Computed values

Crystal & Symmetry & System & Theory & Remark & Result \\
\hline
rhombohedral bismuth(III) iodide & - & hole carriers & HSE06 + SOC & - & Seebeck coefficient at 600 K and a carrier concentration of 1e+18 cm⁻³ 724 μV K⁻¹; Seebeck coefficient at 600 K and a carrier concentration of 1e+19 cm⁻³ 526 μV K⁻¹; Seebeck coefficient at 600 K and a carrier concentration of 1e+20 cm⁻³ 327 μV K⁻¹; Seebeck coefficient at 600 K and a carrier concentration of 1e+21 cm⁻³ 128 μV K⁻¹ \\
monoclinic lithium metastannate & C2/c & hole carriers & r²SCAN + SOC & - & Seebeck coefficient at 600 K and a carrier concentration of 1e+18 cm⁻³ 865 μV K⁻¹; Seebeck coefficient at 600 K and a carrier concentration of 1e+19 cm⁻³ 667 μV K⁻¹; Seebeck coefficient at 600 K and a carrier concentration of 1e+20 cm⁻³ 468 μV K⁻¹; Seebeck coefficient at 600 K and a carrier concentration of 1e+21 cm⁻³ 272 μV K⁻¹ \\
Cd2P3I & C2/c & hole carriers & HSE06 + SOC & - & Seebeck coefficient at 600 K and a carrier concentration of 1e+18 cm⁻³ 636 μV K⁻¹; Seebeck coefficient at 600 K and a carrier concentration of 1e+19 cm⁻³ 439 μV K⁻¹; Seebeck coefficient at 600 K and a carrier concentration of 1e+20 cm⁻³ 253 μV K⁻¹; Seebeck coefficient at 600 K and a carrier concentration of 1e+21 cm⁻³ 108 μV K⁻¹ \\
ordered Sr0.75Ca0.25F2 & I4/mmm & hole carriers & r²SCAN + SOC & - & Seebeck coefficient at 600 K and a carrier concentration of 1e+18 cm⁻³ 910 μV K⁻¹; Seebeck coefficient at 600 K and a carrier concentration of 1e+19 cm⁻³ 712 μV K⁻¹; Seebeck coefficient at 600 K and a carrier concentration of 1e+20 cm⁻³ 514 μV K⁻¹; Seebeck coefficient at 600 K and a carrier concentration of 1e+21 cm⁻³ 318 μV K⁻¹ \\
hafnium nickel antimonide (Hf3Ni4Sb4) & I-42m & n-type carriers & r²SCAN + SOC & The undoped crystal's own electrons and holes change the coefficient by 10 μV/K or more up to 10¹⁸ per cm³ at 600 K and up to 10¹⁹ at 900 K, and the second set's often at heavier doping and lower temperature too. Those values hang on the gap, and on giving electrons and holes the same relaxation time. HSE06 gives these bands a gap of 0.84 eV & Seebeck coefficient at 600 K and a carrier concentration of 1e+18 cm⁻³ -632 μV K⁻¹; Seebeck coefficient at 600 K and a carrier concentration of 1e+19 cm⁻³ -466 μV K⁻¹; Seebeck coefficient at 600 K and a carrier concentration of 1e+20 cm⁻³ -271 μV K⁻¹; Seebeck coefficient at 600 K and a carrier concentration of 1e+21 cm⁻³ -106 μV K⁻¹ \\
lanthanum phosphide (LaP7) & P21/c & n-type carriers & HSE06 + SOC & - & Seebeck coefficient at 600 K and a carrier concentration of 1e+18 cm⁻³ -625 μV K⁻¹; Seebeck coefficient at 600 K and a carrier concentration of 1e+19 cm⁻³ -427 μV K⁻¹; Seebeck coefficient at 600 K and a carrier concentration of 1e+20 cm⁻³ -233 μV K⁻¹; Seebeck coefficient at 600 K and a carrier concentration of 1e+21 cm⁻³ -73 μV K⁻¹ \\
ordered ZnTe0.5Se0.5 & I-42d & n-type carriers & r²SCAN + SOC & - & Seebeck coefficient at 600 K and a carrier concentration of 1e+18 cm⁻³ -315 μV K⁻¹; Seebeck coefficient at 600 K and a carrier concentration of 1e+19 cm⁻³ -140 μV K⁻¹; Seebeck coefficient at 600 K and a carrier concentration of 1e+20 cm⁻³ -48 μV K⁻¹ \\
YBS3 & P21/c & n-type carriers & HSE06 + SOC & - & Seebeck coefficient at 600 K and a carrier concentration of 1e+18 cm⁻³ -668 μV K⁻¹; Seebeck coefficient at 600 K and a carrier concentration of 1e+19 cm⁻³ -471 μV K⁻¹; Seebeck coefficient at 600 K and a carrier concentration of 1e+20 cm⁻³ -280 μV K⁻¹; Seebeck coefficient at 600 K and a carrier concentration of 1e+21 cm⁻³ -116 μV K⁻¹ \\
scandium indium telluride (ScInTe3) & Cmc21 & hole carriers & HSE06 + SOC & - & Seebeck coefficient at 600 K and a carrier concentration of 1e+18 cm⁻³ 478 μV K⁻¹; Seebeck coefficient at 600 K and a carrier concentration of 1e+19 cm⁻³ 287 μV K⁻¹; Seebeck coefficient at 600 K and a carrier concentration of 1e+20 cm⁻³ 140 μV K⁻¹ \\
NaPb2IO6 & P21/c & n-type carriers & HSE06 + SOC & - & Seebeck coefficient at 600 K and a carrier concentration of 1e+18 cm⁻³ -579 μV K⁻¹; Seebeck coefficient at 600 K and a carrier concentration of 1e+19 cm⁻³ -382 μV K⁻¹; Seebeck coefficient at 600 K and a carrier concentration of 1e+20 cm⁻³ -198 μV K⁻¹; Seebeck coefficient at 600 K and a carrier concentration of 1e+21 cm⁻³ -83 μV K⁻¹ \\
NaClO4·2H2O & P-1 & hole carriers & HSE06 + SOC & The holes are so heavy that they may hop rather than move in bands, which the calculation assumes & Seebeck coefficient at 600 K and a carrier concentration of 1e+18 cm⁻³ 851 μV K⁻¹; Seebeck coefficient at 600 K and a carrier concentration of 1e+19 cm⁻³ 653 μV K⁻¹; Seebeck coefficient at 600 K and a carrier concentration of 1e+20 cm⁻³ 454 μV K⁻¹; Seebeck coefficient at 600 K and a carrier concentration of 1e+21 cm⁻³ 256 μV K⁻¹ \\
diyttrium triselenide (Y2Se3) & C2/m & n-type carriers & HSE06 + SOC & - & Seebeck coefficient at 600 K and a carrier concentration of 1e+18 cm⁻³ -579 μV K⁻¹; Seebeck coefficient at 600 K and a carrier concentration of 1e+19 cm⁻³ -382 μV K⁻¹; Seebeck coefficient at 600 K and a carrier concentration of 1e+20 cm⁻³ -196 μV K⁻¹; Seebeck coefficient at 600 K and a carrier concentration of 1e+21 cm⁻³ -54 μV K⁻¹ \\